Computed values

NaLiNb2S4 (P-3m1) | PET-OMAD-S (machine-learned potential) | formation energy -1.37 eV/atom
InAl₃Sb₂P₂ (P3m1) | LDA | formation energy -0.27 eV/atom
LaYCu₂ (Fm3̄m) | WC (remark: doubtful: it includes the strain energy of another functional's geometry) | formation energy -0.14 eV/atom
pyrite-type ZnSe₂ | MS2 (remark: doubtful: it includes the strain energy of another functional's geometry) | formation energy -0.34 eV/atom
La4Te3SeCl4 (Fmm2) | HSE06+D3(BJ) | formation energy -2.18 eV/atom
PtNiGe₂Si₂ (R3̄m) | RPA@r2SCAN | formation energy -0.17 eV/atom
TiHfPtSe₆ (P312) | r2SCAN+rVV10 | formation energy -1.03 eV/atom
Ti3SiN2 (P63/mmc) | optB88-vdW (remark: doubtful: it includes the strain energy of another functional's geometry) | formation energy -1.55 eV/atom
Zr₂FeZn (P4/mmm) | HSE06 | formation energy -0.14 eV/atom
SrCa2As2 (P-3m1) | PBEsol | formation energy -1.17 eV/atom
CoIn2 (I4/mcm) | LDA (remark: doubtful: it includes the strain energy of another functional's geometry) | formation energy -0.06 eV/atom
Zr4InB2S (P-6m2) | HSE06 (remark: doubtful: it includes the strain energy of another functional's geometry) | formation energy -0.96 eV/atom
Pt3In2S2 (R-3m) | r²SCAN | formation energy -0.50 eV/atom
AgCuSn (Imm2) | OFR2 (remark: doubtful: it includes the strain energy of another functional's geometry) | formation energy 0.13 eV/atom
ZnIn₂SiO₆ (R3) | WC | formation energy -1.92 eV/atom
GaSbTeO₆ (P312) | LDA (remark: doubtful: it relaxed to a cell whose proportions differ from the given one's by over 8%) | formation energy -1.28 eV/atom
NbNiCuAl (F-43m) | r2SCAN-L | formation energy -0.28 eV/atom
MgGeSe2 (P-3m1) | SCAN | formation energy -0.73 eV/atom
RbNaMg₂Bi₂ (P4mm) | PET-OMat-S (machine-learned potential) | formation energy -0.40 eV/atom
PtAg₅ (P6̄m2) | r²SCAN | formation energy -0.02 eV/atom
Sc₃Co₆In₂Ga (C2/m) | LDA (remark: doubtful: it includes the strain energy of another functional's geometry) | formation energy -0.29 eV/atom
CuGaSeTe (I2₁2₁2₁) | LDA | formation energy -0.34 eV/atom
GaBrI₂ (Cm) | rVV10 | formation energy -0.90 eV/atom
LaPdPb (P63mc) | PET-OMAD-S (machine-learned potential) | formation energy -0.77 eV/atom